| Formula | Symmetry | Case | Method | Result |
|---|---|---|---|---|
| 4H-SiC | P6_3mc | C–Mg complex (C_Si–Mg_Si), 4H polytype, charge -2, C1 symmetry, atom: the defect's C, with 4 C as neighbours | r²SCAN | highest local vibrational mode (LVM) frequency with only this atom allowed to move 750 cm-1; single-atom vibrational frequency along the axis of intermediate stiffness with all other atoms frozen 675 cm-1; lowest vibrational wavenumber from the single-atom partial Hessian (all other atoms frozen) 668 cm-1 |
| alpha-Al2O3 | R-3c | Si on Al's site next to Zr on Al's site, charge 0, C3 symmetry, atom: the defect's Si, with 3 O as neighbours | HSE06 at r2SCAN's lattice | highest local vibrational mode (LVM) frequency with only this atom allowed to move 542 cm-1 |
| o-HfO2 | Pca2_1 | C–N complex (C_O–N_O), charge +1, at a 4-fold site of O, C1 symmetry, atom: the defect's C, with 1 N, 4 Hf and 2 O as neighbours | r²SCAN | highest local vibrational mode (LVM) frequency with only this atom allowed to move 1019 cm-1; single-atom vibrational frequency along the axis of intermediate stiffness with all other atoms frozen 701 cm-1; lowest vibrational wavenumber from the single-atom partial Hessian (all other atoms frozen) 390 cm-1 |